Task: estimate the HSE06 ΔSCF on r²SCAN+rVV10 geometries result for a Sn atom (in C6H17N3Sn; bonded to 3 N, and to O of the surface) of the adsorbed product of the step O-Sn(NMe2)3* + H → O-Sn(NMe2)2(NMeCH2)* + H2 (earlier: Sn(NMe2)4 binds at O-H and loses NMe2 as HNMe2) on α-cristobalite SiO2(101) with 4.9 single silanols per nm² (coverage 0.61 per nm²) (remark: its lab check passed, but had no case like this; its calibration, in a metal, may not carry over; the product may have lower forms; less sure, as electrons probably drifted into a level that the hole pulls down).
Answer: binding energy Eb of the tin 3d5/2 level with respect to the vacuum level of the surface without adsorbates (calibrated to one measured line) 492.85 eV

Task: estimate the r²SCAN ΔSCF on r²SCAN+rVV10 geometries result for a Sn atom (bonded to 4 N, and to 2 Ru of the surface) of intact adsorbed Sn(NMe2)4 on Ru(0001), with a quarter layer of O in hcp hollows (2×2) (coverage 0.99 per nm²) (remark: its lab check passed, but had no case like this; its calibration, in a metal, may not carry over; at best metastable, as a reacted form is lower; a bond of the surface opens).
Answer: Sn 3d5/2 core-electron binding energy (CEBE) from EF on a scale anchored to one measured line 485.06 eV